First-principles data

* W<sub>2</sub>Ag (Fmmm), +1.5% uniaxial strain along [100], other dimensions held: PET-OMAD-S (machine-learned potential) elastic strain energy 3.691 meV atom⁻¹, uniaxial stress (tension positive) 4.863 GPa
* TiNbRu<sub>2</sub> (Fm-3m), at 5 GPa: GGA-PBEsol (remark: doubtful) density of states N(E) averaged over approximately E<sub>F</sub> ± 0.2 eV 0.803 states/eV per atom
* HfSi<sub>3</sub>O<sub>8</sub> (C2), +0.8% uniaxial strain along [001]: GGA-PBE (remark: doubtful) directional harmonic mean hole mass ⟨1/m<sub>h</sub>*⟩⁻¹ 2.148 m_0
* InGa5S6 (Cm): PET-MAD-S 1.6+D3(BJ) (machine-learned potential) volume per atom 22 A^3/atom
* Ti<sub>2</sub>NbN<sub>3</sub> (Cmmm): GGA-PBEsol volume per atom 10 A^3/atom
* Pd<sub>4</sub>Au<sub>3</sub>Ag<sub>2</sub>In<sub>3</sub> (P-3m1), at 9 GPa: LDA density of states N(E) averaged over approximately E<sub>F</sub> ± 0.4 eV 0.326 states/eV per atom
* Zr<sub>2</sub>Tl<sub>3</sub>Al<sub>3</sub> (P-4m2): PET-OMAD-S (machine-learned potential) G<sub>VRH</sub> 31.52 GPa, polycrystalline Young's modulus (Hill) 83.97 GPa, c<sub>11</sub> 117.2 GPa, c<sub>12</sub> 67.07 GPa, c<sub>13</sub> 66.60 GPa, c<sub>33</sub> 115.5 GPa
* TaNbMo2Al12 (Pmmm): GGA-PBEsol volume per atom 15 A^3/atom
* PbZnTe<sub>2</sub>, two-dimensional structure, -0.5% biaxial strain in its plane: GLLB-SC theoretical band-gap energy 2.0 eV
* TaNb<sub>2</sub>P<sub>3</sub> (P-6m2): LDA density of states N(E) averaged over approximately E<sub>F</sub> ± 0.2 eV 0.218 states/eV per atom
* Ga4SeS3 (P3m1), +0.5% biaxial strain in the (0001) plane: r2SCAN+D3(BJ) directional harmonic mean hole mass ⟨1/m<sub>h</sub>*⟩⁻¹ 0.425 m_0, elastic strain energy 0.367 meV atom⁻¹, mean in-plane normal stress in the tension-positive convention 0.697 GPa
* Mn6SnBi (P-6m2), -3% biaxial strain in the (11-20) plane: GGA-PBE net spin moment 1.2 μB/atom